orthorhombic CaScPO (Pmma) by MACE-MPA-0+D3(BJ) (machine-learned potential) → max. Γ phonon freq. (computed cell) 494.1 cm-1
Co4HfNbSi4 (Cmmm), +2.4% uniaxial strain along [100] by HSE06 → lowest zone-center optical phonon frequency (negative if imaginary) 111.9 cm-1
chalcopyrite CuGaSe2 (I-42d) by HSE06 → computed direct band gap 1.364 eV [measured: band gap = 1.68 eV (chalcopyrite)]
orthorhombic Ta2PtPd (Amm2), lattice fixed to that of Zr2PtPd by r2SCAN → computed band gap 0.0 eV
monoclinic Cs3KAu2P2 (Pm) by r²SCAN+D4 (remark: doubtful) → mean high-frequency relative permittivity 6.235, static refractive index n(0) averaged over directions 2.497
Ti2AlC MAX phase (P63/mmc) by PBEsol+DMFT → largest long-lived d-shell local moment in the paramagnetic state 0.059 μ_B, largest instantaneous d-electron local moment 1.553 μ_B, quasiparticle mass renormalization 1.102
rhombohedral Ca2Pt3Si (R-3m) by PET-MAD-S 1.6 (machine-learned potential) → average volume per atom 18 A^3/atom
triclinic BeCdGeS3O (P1) by DD-RSH-CAM → computed direct band gap 3.714 eV
Na2Ga2OSe3 (C2) by r2SCAN → lowest zone-center optical phonon frequency (negative if imaginary) 64.42 cm-1
tetragonal Au4CuGaAs (P4/mmm) by PBEsol → average volume per atom 17 A^3/atom
hexagonal Be5Ti (P6/mmm) by r2SCAN → near-Fermi-level density of states (DOS, window half-width ≈ 0.2 eV) 0.297 states/eV per atom, Hill shear modulus 140.4 GPa, E_VRH 309.8 GPa, c11 292.2 GPa, c12 64.60 GPa, c13 37.23 GPa
orthorhombic Ru2AgCu3 (Amm2), at a pressure of 3 GPa by HSE06 → computed band gap 0.0 eV